First-principles data

With r²SCAN+rVV10, we obtain for cubic perovskite BaSiO3 in Pm-3m a magnetic moment of 0.00 μB per atom.
Calculations on GaBrCl in C2/m, No. 12 with the Bethe-Salpeter equation (on r²SCAN's bands) yield a binding energy of the lowest singlet exciton by the Bethe-Salpeter equation of 0.793 eV, a height of the first bright exciton above the lowest singlet of 0.000 meV, a total oscillator strength of the first bright exciton of 3.42 per nm³, a best-polarised oscillator strength of the first bright exciton of 10.3 per nm³ and a height of the lowest singlet exciton above the lowest triplet of 450.8 meV.
Calculations on AlP₃ in Im-3, No. 204 with r²SCAN yield a formation energy of -0.23 eV per atom.
With r²SCAN, we obtain for VCsTeO₆ in P4₁, No. 76 a calculated band gap of 2.12 eV.